Computed values

Task: estimate the r²SCAN result for Ni substituting for vanadium (Ni_V) (12-fold site) in V3B2 (space group P4/mbm, #127) (8.33% Ni).
Answer: density of states within about 0.4 eV of the Fermi level 0.482 states/eV per atom

Q: What does HSE06 give for neutral Sn on the Sc site (Sn_Sc) in ScNiSn (space group P-62m, #189) (27-atom cell)?
A: The density of states within about 0.4 eV of the Fermi level is 0.270 states/eV per atom.